DFT results

TASK run on Si DB (N_3 back-bonds) with added F, Si3N4 on polar Al0.25Ga0.75N, near-interface, interface 2 between Al0.25Ga0.75N (N face, (000-1)) and amorphous Si3N4, 1.0 Å into the Si3N4 (remark: one site in one model; one charge is only metastable; the glass itself may hold the carrier; a lower structure may be missing; involves a charge at which the stack's own anions bond to each other; the carrier is trapped on other atoms nearby; the same calculation in HSE06 missed its lab check) finished: E(+2/+1) − E_V, with E_V of Al0.25Ga0.75N = -0.50 eV